1. amorphous SiO2 with 4.1 OH per nm², reaction [C11H19O2]* + HfCp(NMe2)3 → NMe2* + [C11H19O2]Hf(C5H5)(NMe2)2* (HfCp(NMe2)3 = (cyclopentadienyl)tris(dimethylamido)hafnium) at a full inhibitor layer of 2,2,6,6-tetramethyl-3,5-heptanedione (enol) (bound by Hthd + OH* → C11H19O2* + H2O; 1.4 per nm²), less one molecule per cell,, 1.45 nm² cell: r²SCAN+rVV10 (remark: not checked against measurements; an unconfirmed saddle; one patch of a glass that a learned potential made; the slab has a lower form) transition-state energy (relative to the separated reactants) 1.73 eV, activation barrier (from the adsorbed state) 2.78 eV
2. CH₃CH₂CH₂CH₃ adsorbate on CoSi₂(111), Si-terminated: rev-vdW-DF2 (remark: this method missed its lab check) adsorption energy (negative if bound) -0.36 eV, formation energy (against CH4(g) and H2(g)) 1.59 eV
3. CH₂C(C)NH₂/Co(0001) adsorption system: r²SCAN+rVV10//rev-vdW-DF2 (remark: the same calculation in rev-vdW-DF2 missed its lab check) formation energy (against CH4(g), NH3(g) and H2(g)) 3.78 eV
4. β-Si3N4(0001) with 6.0 NH2 and 6.0 NH per nm², F atom (in F4H2NW; bonded to W; accepting an H bond from N; one of 3 alike) of the adsorbed product of the step N-WF5* + NH3 → N-WF4(NH2)* + HF (earlier: WF6 binds at N-H and loses F as HF), coverage 0.67 per nm²: r²SCAN+rVV10 (remark: the product may have lower forms) bond length F-W 1.91 Å, hydrogen-bond length from H to its acceptor (accepted from N) 2.17 Å, height above the adsorbate-free surface's top heavy atom 1.6 Å
5. gaseous SnH3(tBu), name: (tert-butyl)trihydridotin: binary-encounter-Bethe (BEB) theory on Hartree-Fock orbitals with an ωB97M-V threshold (remark: not checked against measurements) total electron-impact ionization cross section at 70 eV 15.7 Å², total electron-impact ionization cross section at 100 eV 15.0 Å², total electron-impact ionization cross section at 200 eV 11.5 Å², total electron-impact ionization cross section at 500 eV 6.60 Å², total electron-impact ionization cross section at 1000 eV 3.96 Å²
6. amorphous InGaZnO4, Ga atom (bonded to 4 O; 3.51 Å from the defect) at interstitial H (charge -1; as H on metal; nearest metals Zn at 1.6 Å, Zn at 1.7 Å, Ga at 2.5 Å, Ga at 2.8 Å and In at 3.5 Å): LAK on r²SCAN geometries (remark: such values missed their lab check; a learned potential made the glass; usually not the lowest form at this charge; includes a lasting rearrangement of the glass) quadrupole coupling C_Q of ⁷¹Ga 17.9 MHz
7. layer-doped t-ZrO₂ (P42/nmc, La cation fraction 6.25%, adjacent cation planes parallel to the polar phase's ac plane filled in succession, charge compensated by vacancies on 1.56% of the O sublattice), stress-free, Zr30La2O63 cell: r²SCAN+rVV10 (remark: this method missed its lab check; the tetragonal cell is distorted, and is tetragonal only on average) mean static permittivity (at fixed strain) 41.7, lowest principal static permittivity (at fixed strain) 23.0, middle principal static permittivity (at fixed strain) 47.2, highest principal static permittivity (at fixed strain) 54.7
8. surface Al vacancy on C2/m CuAl(201̄) with Al/Cu termination, ideal cut, cell with β = 125°: RPBE + transition-state theory with r²SCAN vibrations (remark: the same calculation in r2SCAN missed its lab check on pure metals' adatoms; a lower form of the defect may exist; another, rearranged cut of this plane is lower; this ideal face wouldn't be stable in equilibrium) log10 of the defect's own diffusion coefficient in cm²/s at 300 °C (across [0-10]) -8.1, log10 of the surface mass-transport diffusivity δD in cm³/s at 100 °C (across [0-10], stoichiometric crystal) -30.4, log10 of the surface mass-transport diffusivity δD in cm³/s at 300 °C (across [0-10], stoichiometric crystal) -22.7, log10 of the surface mass-transport diffusivity δD in cm³/s at 400 °C (across [0-10], stoichiometric crystal) -20.6
9. cubic Y₂O₃ (No. 206), point defect Sb_Y, on the 8a site with 6 O neighbours at a mean 2.28 Å, in the growth that favours it most, with chemical potentials relative to the elements of 0 eV for Sb and -5.68 eV for Y: r²SCAN with HSE06 band edges (remark: not checked against measurements) formation energy with Fermi level at valence band top (charge +2) -4.85 eV, formation energy with Fermi level at valence band top (charge +1) -1.29 eV, formation energy with Fermi level at valence band top (charge 0) 1.45 eV, formation energy with Fermi level at valence band top (charge -1) 6.29 eV, formation energy with Fermi level at valence band top (charge -2) 10.69 eV, formation energy with Fermi level in mid gap 0.81 eV
10. (0001)-oriented α-Al₂O₃ with a hydroxylated surface, 15.3 bridge-bonded OH per nm², reaction O-H* + Al(OiPr)3 → O-Al(OiPr)2* + iPrOH (first ligand exchange), 1.37 nm² cell: HSE06-D3(BJ)//r²SCAN+rVV10 (remark: r2SCAN+rVV10 missed its lab check on barriers) activation barrier (from the adsorbed state) 0.40 eV, transition-state energy (relative to the separated reactants) -2.76 eV
11. CH₃CH₂C(ads) → CH₃CHC(ads) + H(ads) on the Mo(321) surface: r²SCAN+rVV10//rev-vdW-DF2 (remark: not checked against measurements) reaction energy (each species adsorbed separately) -0.68 eV
12. the gas-phase abstraction Ir(EtCp)(chd) + H → Ir(cyclo[C(CHCH3)CHCHCHCH])(chd) + H2, chd: 1,3-cyclohexadiene: PBE0-D3(BJ)//ωB97X-D3(BJ) (remark: the same calculation in ωB97M-V missed its lab check on activation energies) activation enthalpy at 298 K (from separated reactants, doublet path) 7.9 kJ/mol
13. amorphous In-Ga-Zn oxide (In:Ga:Zn = 5:1:6), In atom (neighbours O at 2.05, 2.13, 2.14, 2.18 and 2.19 Å; nearest metal Ga at 3.05 Å; 3.72 Å from the defect) at interstitial H (charge +1; as a hydroxyl; nearest metals Zn at 2.4 Å, Zn at 2.4 Å, In at 2.5 Å, Zn at 2.8 Å and In at 2.9 Å): r²SCAN ΔSCF (remark: not checked against measurements; a learned potential made the glass; without the cell's charged background, about 0.2 eV higher per unit of positive charge) core-level In 3d binding-energy shift (relative to its element's mean in the defect-free film) 0.08 eV
14. scandium-doped tetragonal HfO₂ (space group P42/nmc) with Sc on 6.25% of its cation sites and compensating vacancies on 1.56% of its O sites, clamped to the polar phase's (111) plane at +2% biaxial strain, in its own lowest orientation, one quasi-random Hf30Sc2O63 cell: r²SCAN+rVV10 (remark: the tetragonal cell is distorted, and is tetragonal only on average) volume per cation site 33.43 Å³, mean in-plane stress (positive if tensile) 1.4 GPa
15. the gas-phase reaction AlH(CH3)Cl → AlHCl + CH3: r²SCAN+rVV10//PBE0-D3(BJ) (remark: not checked against measurements) reaction enthalpy at 298 K 320.5 kJ/mol
16. C₂H₅(ads) → CH₃CH(ads) + H(ads) on Al-terminated Al₃Ti(110): harmonic transition-state theory on RPBE//rev-vdW-DF2 log10 of the forward rate constant in s⁻¹ (200 °C) -0.8, log10 of the forward rate constant in s⁻¹ (300 °C) 1.5, log10 of the forward rate constant in s⁻¹ (400 °C) 3.1, log10 of the backward rate constant in s⁻¹ (300 °C, per site at unit coverages) 6.2